DFT results

At the HSE06 hybrid DFT level, In₂Zn₂Ca₂Ba [R3̄m] shows a DOS within ~0.4 eV of EF of 0.340 states/eV per atom.